First-principles data

O-site vacancy in the amorphous phase of InGaZnO4, mean over O sites bonded to 2 Ga + 2 Zn
functional: r2SCAN
remark: a learned potential made the glass; not checked against measurements
energy relative to the average O site, charge +2: -0.02 eV